Calculated properties

PBEsol+DMFT run on Hf3Zr3NiSb2 (space group P31m) finished: largest local d moment surviving at long times in the paramagnet = 0.045 Bohr magnetons, largest instantaneous d-shell magnetic moment = 1.082 Bohr magnetons
PBEsol+DMFT run on IrRhIn2(110) surface (space group Fm-3m), 6.8 Å thick finished: largest local d moment surviving at long times in the paramagnet = 0.142 Bohr magnetons, largest instantaneous d-shell magnetic moment = 1.160 Bohr magnetons, mass enhancement factor = 1.098
PBEsol+DMFT run on MnCo2Ge (space group Fm-3m), Fe substituting for Ge, 1 in 8 finished: largest local d moment surviving at long times in the paramagnet = 3.392 Bohr magnetons, largest instantaneous d-shell magnetic moment = 3.577 Bohr magnetons
PBEsol+DMFT run on Gd2CoAl4Ge2(001) surface (space group I4/mmm), 9.7 Å thick finished: largest local d moment surviving at long times in the paramagnet = 0.072 Bohr magnetons, largest instantaneous d-shell magnetic moment = 1.311 Bohr magnetons, mass enhancement factor = 1.038
PBEsol+DMFT run on Ti6C2O (space group P42/mnm), B substituting for C, 25% B finished: largest local d moment surviving at long times in the paramagnet = 0.113 Bohr magnetons, largest instantaneous d-shell magnetic moment = 1.595 Bohr magnetons
PBEsol+DMFT run on Ru2Co (space group P-3m1), Fe-for-Ru substitution (FeRu), 1 in every 18 substituted finished: largest local d moment surviving at long times in the paramagnet = 1.802 Bohr magnetons, largest instantaneous d-shell magnetic moment = 2.416 Bohr magnetons
PBEsol+DMFT run on TaMnCo2(110) surface (space group Fm-3m), 4.2 Å thick finished: largest local d moment surviving at long times in the paramagnet = 3.752 Bohr magnetons, largest instantaneous d-shell magnetic moment = 3.871 Bohr magnetons
PBEsol+DMFT run on CdMnBr4 (space group R-3m), Fe-for-Mn substitution (FeMn), 1 in every 4 substituted finished: largest local d moment surviving at long times in the paramagnet = 4.876 Bohr magnetons, largest instantaneous d-shell magnetic moment = 4.888 Bohr magnetons
PBEsol+DMFT run on Mo2Ir5Pt (space group Amm2), W substituting for Mo (site 2 of 2), 1 in 8 finished: largest local d moment surviving at long times in the paramagnet = 0.096 Bohr magnetons, largest instantaneous d-shell magnetic moment = 1.764 Bohr magnetons
PBEsol+DMFT run on Ti5O2(001) surface (space group C2/c), 5.4 Å thick finished: largest local d moment surviving at long times in the paramagnet = 0.279 Bohr magnetons, largest instantaneous d-shell magnetic moment = 1.669 Bohr magnetons, mass enhancement factor = 1.264
PBEsol+DMFT run on wolframite-type indium orthovanadate (space group P2/c) finished: largest local d moment surviving at long times in the paramagnet = 0.063 Bohr magnetons, largest instantaneous d-shell magnetic moment = 1.452 Bohr magnetons
PBEsol+DMFT run on Ca3RhZn3 (space group P-1) finished: largest local d moment surviving at long times in the paramagnet = 0.030 Bohr magnetons, largest instantaneous d-shell magnetic moment = 0.910 Bohr magnetons
PBEsol+DMFT run on MgMnVP2O8F2 (space group P-1), neutral vacant P site (Va_P), 30 atoms/cell finished: largest local d moment surviving at long times in the paramagnet = 3.795 Bohr magnetons, largest instantaneous d-shell magnetic moment = 3.906 Bohr magnetons
PBEsol+DMFT run on ScNi2P2 (space group I4/mmm), neutral Sc-on-Ni antisite defect (ScNi), 25 atoms/cell finished: largest local d moment surviving at long times in the paramagnet = 0.014 Bohr magnetons, largest instantaneous d-shell magnetic moment = 0.964 Bohr magnetons
PBEsol+DMFT run on Y2FeZnC (space group P4/mmm) finished: largest local d moment surviving at long times in the paramagnet = 0.352 Bohr magnetons, largest instantaneous d-shell magnetic moment = 1.823 Bohr magnetons
PBEsol+DMFT run on Zr3NbTi2Ge4 (space group Amm2) finished: largest local d moment surviving at long times in the paramagnet = 0.295 Bohr magnetons, largest instantaneous d-shell magnetic moment = 1.746 Bohr magnetons, mass enhancement factor = 1.153